DFT results

We ran PBE on La1 Ru3 Si2 in P6/mmm and found that its ΔHf is -0.63 eV atom⁻¹. When Br6 Lu1 Na3 in C2 (ion: Bi3+) is calculated with r2SCAN with spin-orbit coupling, ΔSCF scaled to measurement, the Bi³⁺ A-band absorption energy is 3.30 eV and the emission energy Eem of trivalent bismuth is 3.00 eV. We ran r2SCAN on Al1 La1 O4 Sr1 in Cmcm and found that its crystallographic density Dx is 5.94 g/cm^3 and its cohesion energy is 6.40 eV atom⁻¹. In experiments on Al1 La1 O4 Sr1 (tetragonal, I4/mmm), the density is 5.93 g/cm³. When the (001) PbCl2-type ThO2 surface is calculated with HSE06, with the vacuum from r2SCAN, the depth of the HSE06 conduction band minimum below the vacuum level is 0.62 eV and the IP_HSE06 is 5.72 eV. We ran r2SCAN+rVV10 on K2PdH6 in Fm-3m and found that its crystallographic density Dx is 2.42 g/cm^3, its E_hull (compound itself excluded from the hull) is -25 meV/atom and its cohesion energy is 2.55 eV atom⁻¹. When B6 Ba1 Ni12 in R-3m is calculated with r2SCAN, the total magnetic moment per atom is 0.00 Bohr magnetons per atom. We ran r2SCAN+rVV10 on Cs2ThI6 in Fm-3m and found that its total magnetic moment per atom is 0.00 Bohr magnetons per atom. When Cs2Al2Sb2O7 in P-3m1 is calculated with r2SCAN, the V/N is 19.6 Å3/atom. When Br1 Li1 O1 Pb1 in P4/nmm is calculated with HSE06+D3, the ΔHf is -1.33 eV atom⁻¹. We ran r2SCAN+rVV10 on Ba1 C1 N2 in R-3m and found that its ΔHf is -0.95 eV atom⁻¹. Measurements on Ba1 C1 N2 (phase not stated) find a formation enthalpy of -63.6 kcal/mol (298 K). When Bi2O2S in Pnnm is calculated with r2SCAN+D4, the crystallographic density Dx is 9.03 g/cm^3 and the E_hull (compound itself excluded from the hull) is -38 meV/atom. When anhydrite (CaSO4) in Cmcm is calculated with r2SCAN, the hydrogenic donor binding energy is 248.29 meV, the orbit radius of a donor electron in the hydrogenic model is 4.8 Å and the ε_static (point-charge screening) is 6.6. We ran PBE on the (001) Cu2 S2 Tl1 surface in I4/mmm and found that its electron work function is 3.61 eV. We ran r2SCAN on Ni1 Sc1 Si3 in Cmmm and found that its V/N is 15.1 Å3/atom. When F6 Ni1 Zn1 in P42nm is calculated with r2SCAN+rVV10, the crystallographic density Dx is 4.41 g/cm^3, the E_hull (compound itself excluded from the hull) is 14 meV/atom and the cohesion energy is 3.56 eV atom⁻¹. When WSe2, doped with 10^20.6 cm⁻³ Ta, grown at 1100 °C with anion share 0.6 is calculated with our DFT code (r2SCAN), the log10 p (cm^-3) is 20.60, the acceptor ionisation energy is 0.0911 eV, the decimal logarithm of the solubility in atoms per cubic centimetre is 21.02 and the supersaturation of the dopant is -0.286 eV. We ran HSE06, with the vacuum from r2SCAN on the (10-10) surface of Sc2O2Se in P63/mmc and found that its depth of the HSE06 conduction band minimum below the vacuum level is 3.48 eV and its IP_HSE06 is 5.66 eV. We ran r2SCAN on Ba1 Br4 Zn1 in I41/a and found that its crystallographic density Dx is 4.39 g/cm^3, its E_hull (compound itself excluded from the hull) is 18 meV/atom and its cohesion energy is 3.25 eV atom⁻¹. When Pd1 Sm1 Zn1 in P-62m is calculated with r2SCAN, the V/N is 20.2 Å3/atom. We ran VASP (PBE, half hole) on the F–Si–O–Si(NH)–NH2 dimer under −1% strain and found that its N 1s core-level shift is 0.33 eV and its left-atom Si 2p core level shift is 2.12 eV. We ran r2SCAN on NpS in Fm-3m and found that its elongation of the Wulff polyhedron is 1, its Wulff shape flatness is 1 and its mean specific surface energy of the Wulff polyhedron is 0.65 J/m2. When the (001) Sb1 Sc1 Th1 surface in I4/mmm is calculated with RPBE, the DFT-RPBE adsorption energy Ead of molecularly adsorbed N2 is -1.05 eV. When LAU-type AlAsO4 at 380 K and 3 bar (Cl2 alone) is calculated with VASP (PBE-TS), the Q_ads is 44.2 kJ/mol and the guest diffusion barrier is 2.55 RT. We ran VASP (PBEsol, Makov-Payne) on fourfold-coordinated vacancy adjacent to Ti and Sc in HfO2 at Δμ(O) = −4.15 eV (remark: Fermi level 2 eV below the conduction edge) and found that its E_form is 1.67 eV.